* Au3Ni5 [#119]: HSE06 magnetic moment 0.6 μB per atom
* Y6OsO12 [R-3]: PBEsol magnetic moment 0.1 μB per atom